Simulation summary

When monoclinic Ta<sub>3</sub>VRe<sub>2</sub>Al<sub>2</sub> (space group C2, monoclinic) is calculated with DFT-r2SCAN, the shear modulus is 117 GPa and the Young's modulus is 300 GPa.